DFT results

Crystal; Case; Method; Remark; Minimum W-Al distance between adsorbate W and surface Al [Å]; Minimum Cl-Ru distance between adsorbate Cl and surface Ru [Å]; Largest W-Cl bond length change upon adsorption [Å]
WCl5 on the bare RuAl(110) surface; molecular adsorbate, areal density 1.00 nm⁻²; r2SCAN+rVV10; at best metastable, as a reacted form is lower in r2SCAN+rVV10; 2.56; 2.37; 0.197